DFT results

A Ru_Ta center (site 4 of 4) in BaTa6O16 [#38] (Ru doping level: 8.33%) was studied in PBEsol, where its net spin moment of the cell equals 3 μB and its largest spin moment on one atom equals 1.472 μB.

Within r2SCAN+rVV10, a P_O center (site 5 of 5) in Zn2In2O5 [#160] (1 in every 20 substituted) is found to have a net spin moment of the cell of 1 μB and a largest spin moment on one atom of 0.320 μB.

Within LDA, a Zn_Ga center in α-Ga2O3 (1 in every 16 substituted) is found to have a net spin moment of the cell of 1 μB and a largest spin moment on one atom of 0.106 μB.

A neutral Ta vacancy in Mg2FeTaO6 [R3] (40-atom cell) was studied in TASK (remark: not the ground state), where its net spin moment of the cell equals 15 μB and its largest spin moment on one atom equals 4.224 μB.

A S_Br center (4-fold site) in CsAg2Br3 [#63] (1 in every 12 substituted) was studied in revTPSS, where its net spin moment of the cell equals 1 μB and its largest spin moment on one atom equals 0.246 μB.

Ti substituting for Sb (3-fold site) in orthorhombic Sb2Se3 [Pnma] (1 in 16) was studied in r2SCAN+D3(BJ), where its net spin moment of the cell equals 1 μB and its largest spin moment on one atom equals 0.866 μB.

Within AM05, a V_Al^{0} center (site 3 of 8) in Al8PAs5Sb2 [#8] (periodic cell with 32 atoms) (remark: doubtful) is found to have a net spin moment of the cell of 1.038 μB.

Within SCAN+rVV10, N substituting for O (1-fold site) in Sn3PO4F3 [P1] (1 in 12) is found to have a net spin moment of the cell of 1 μB and a largest spin moment on one atom of 0.351 μB.